AsGaAl2N4 [P-42m, #111] was studied in SevenNet-l3i5 (machine-learned potential), where its elastic constant C11 equals 199.1 GPa, its elastic constant C12 equals 123.1 GPa, its elastic constant C13 equals 121.8 GPa, its elastic constant C33 equals 193.2 GPa and its elastic constant C44 equals -105.6 GPa.

lithium nitrate [R-3c, #167] (under uniaxial strain of +0.75% in the [11-20] direction) was studied in HSE06@PBE, where its calculated band gap equals 5.22 eV.